Computed values

r2SCAN predicts that Ag₅Bi₂F₁₂ (C2/m) has a depth of the other spin channel's band edge below the valence band maximum of 0.12 eV and a spin splitting between the conduction band edges of 0.89 eV.

r2SCAN+U predicts that VO₂ (I4/m) has an average Bader volume per V atom of 7.0 Å3 and an average Bader volume per O atom of 13.1 Å3.

r2SCAN gives LiZr₂N₃ (Immm) a mh* along b of 0.19 m₀, a mh* along a of 0.87 m₀ and a c-axis hole effective mass of 11 m₀.

r2SCAN gives Y11Mg9Cu4 (Cmmm) an Y 4d PDOS per atom integrated over occupied states of 2.4, an Y 4d-band center vs. EF (occupied states) of -1.31 eV, a Cu 3d PDOS per atom integrated over occupied states of 9.7 and a Cu 3d-band center vs. EF (occupied states) of -3.37 eV.

r2SCAN predicts that PdAu2 (R-3m) has an E_f of -0.06 eV/atom.

r2SCAN+rVV10 shifted to the HSE06 gap gives C7H8ClNO (P21/c) a refractive index along the b axis at 589 nm of 1.61, a n(589 nm) for E ⊥ bc of 1.88 and a n (E ∥ c, λ = 589 nm) of 1.92.

r2SCAN predicts that SrCu₂GaS₄ (I-42m) has a volume of 19.8 A^3/atom.

r2SCAN+rVV10 gives C₁₂H₁₀Cu₃I₃N₆ (P-1) a first-neighbor distance r(Cu–I) of 2.52 Å.